* MgPtO3 (space group C2/m): DFT-r2SCAN computed band gap 2.15 eV